First-principles data

Within r²SCAN+rVV10, the (2-11) surface of Hf3TiGe7TcF32 (P1) (remark: may be polar) is found to have a surface energy of 0.22 J/m2.
The (10-13) surface plane of C4MoNZr4 (P6_3/mmc, no. 194) was studied in r2SCAN (remark: perhaps lowered by a distortion), where its surface energy equals 2.65 J/m2.
Within r²SCAN+U+rVV10, the (010) surface plane of GeMoO5 (P2/c, no. 13) is found to have a surface energy of 0.35 J/m2.
Within r2SCAN, the (213) surface plane of hafnium dinitride (I4/mcm, no. 140) is found to have a surface energy of 1.92 J/m2.
Within r²SCAN+rVV10, the (31-1) surface plane of cesium tungsten sulfide CsWS3 (C2/m, no. 12) is found to have a surface energy of 0.21 J/m2.
The (001) surface of RbTa9C9 (P4/mmm) was studied in r2SCAN, where its surface energy equals 0.58 J/m2.
The (10-11) surface plane of calcium yttrium germanide Ca2Y3Ge3 (P6_3/mcm, no. 193) was studied in PBEsol (remark: perhaps lowered by a distortion), where its surface energy equals 1.08 J/m2.
The (0001) surface plane of indium telluride In3Te2 (R-3m, no. 166) was studied in RPBE, where its surface energy equals 0.09 J/m2.
The (20-21) surface of Mn3Fe3BP2 (P-62m) was studied in r2SCAN, where its surface energy equals 1.98 J/m2.
Within r2SCAN, the (12-32) surface plane of Ba4O12TeZr3 (R3m, no. 160) is found to have a surface energy of 1.01 J/m2.
The (001) surface plane of magnesium platinum vanadium oxide Mg7PtV16O48 (P-1, no. 2) was studied in r2SCAN, where its surface energy equals 0.73 J/m2.
Within r2SCAN, the (112) surface plane of intermetallic YHf2Au7 (P4/nmm, no. 129) is found to have a surface energy of 1.22 J/m2.